Computed values

Lu5Cu4Al (P4/mmm) was studied in PBEsol (remark: without LO-TO splitting), where its highest-frequency Γ mode without LO–TO splitting equals 243 cm⁻¹.

Within r2SCAN, SrY2S3 (P-3m1) (P-3m1 site ordering, fraction of unlike pairs = 17%) is found to have a formation energy per atom of -2.32 eV/atom.

Co2Ag2CuRh (C2/m) was studied in LDA, where its electronic DOS in a window of about ±0.4 eV centered on the Fermi energy equals 1.018 states/eV per atom, its DOS spin polarization near EF equals -57.70 % and its maximum site-projected spin moment equals 1.734 Bohr magnetons.

Within MS1, ZrNbC2 (P-3m1) is found to have a V/N of 12.1 Å³ per atom.

Within PET-OMat-S (machine-learned potential), Au2Ge (Fm-3m) is found to have a V/N of 20.2 Å³ per atom.

Within r2SCAN, CuCd2GaS4 (I-42m) (under uniaxial strain of -1% in the [001] direction) is found to have a calculated band gap of 0.99 eV.

Within PBEsol, Ag7Cu (C2/m) is found to have an electronic DOS in a window of about ±0.2 eV centered on the Fermi energy of 0.254 states/eV per atom and a total-energy difference E − E_P4/mmm of 12.51 meV atom⁻¹.

Pb3SnS4 (C2/m) (C2/m order with 46% unlike pairs) was studied in PBEsol, where its E_rel (reference: C2/m ordering, 42% unlike pairs) equals 0.123 meV atom⁻¹.